| Compound | Functional | Result |
|---|---|---|
| hexagonal CuS (0001)/cubic Cu (100) interface, coincidence cell 4 | r2SCAN+rVV10 | minimum interfacial distance 2.36 angstrom |
| Im-3m Ta(110) on R3c LiTaO3(11-20) | r2SCAN+rVV10 | minimum interfacial distance 2.08 angstrom; interface dipole potential step ΔV 0.865 eV |